DFT results

ωB97M-V//ωB97X-D3(BJ) predicts that gaseous CHClBr2 (name: dibromochloromethane) has a bromine 4p content of the orbital containing the added electron in the fragmented negative ion of 92 %, a carbon 2p content of the orbital containing the added electron in the fragmented negative ion of 5 % and an RMS orbital radius r_rms of the additional electron in the fragmented negative ion of 1.8 Å.
r²SCAN+rVV10 predicts that Ir(111), with a quarter layer of O in fcc hollows (2×2), after adsorbing 7.9 Cl per nm² (1.02 nm² cell) (remark: from a provisional projection) has a mean Cl-Ir ICOHP (added Cl bonded to 3 Ir, in an hcp hollow) of -1.60 eV and a mean Cl-Ir bond order ICOBI (added Cl bonded to 3 Ir, in an hcp hollow) of 0.24.
DD-r²SCAN gives rhenium incorporated on the silicon sublattice in β-Si3N4 (P6_3/m, #176) (net spin 1 μB at charge 0 and 0 μB at charge -1) (remark: such barriers missed their lab check, and real ones can be far lower) an electron capture barrier Eb (classical, CCD, initial charge state q = 0) of 1.85 eV and a nonradiative electron capture barrier in the Marcus approximation, charge state 0 before capture of 1.74 eV.
r²SCAN-D4//ωB97X-D3(BJ) predicts that the gas-phase dissociative electron attachment e⁻ + InCpMe2 → InMe2 + Cp⁻ (remark: not checked against measurements) has an Eth (thermochemical, 0 K) of 0.75 eV.
ωB97M-V//PBE0-D3(BJ) gives the gas-phase reaction cyclo[C(CH3)CH2CH2CH2CH2CH] → cyclo[C(CH3)CHCH2CH2CHCH] + H2 (remark: this method missed its lab check on main-group barriers) a ΔH‡ at 298 K for one step of 265.2 kJ mol⁻¹.
RPBE//rev-vdW-DF2 gives SiHOC(CH3)(CHC(CH3)(O)) adsorbed on Co/Si-terminated CoSi2(110) (remark: the same calculation in rev-vdW-DF2 missed its lab check) a ΔEf [CH4(g)/H2O(g)/SiH4(g)/H2(g) reference] of 5.79 eV.
PBEsol on rescaled r²SCAN geometries predicts that the bound vacancy–chlorine pair in cubic Pd (Fm-3m, #225) (Cl next to 12 Pd) (remark: not checked against measurements; run without spin, though r2SCAN would give the crystal moments) has an Eb of interstitial Cl to the vacancy (no ZPE, Eb > 0 for attraction) of 3.40 eV and a trapping energy of interstitial chlorine at the vacancy (positive if trapping is favourable, including r2SCAN zero-point energy) of 3.44 eV.
HSE06 on r²SCAN geometries predicts that InGaZnO4 (space group R3m) doped with 3.1×10²¹ cm⁻³ Sc on 25% of the Zn sites (crystal with Ga and Zn in separate layers, periodic array of neutral dopants, at the undoped r2SCAN lattice, no spin-orbit coupling) (remark: not checked against measurements) has a height of the Fermi level above the conduction band bottom of 2.052 eV.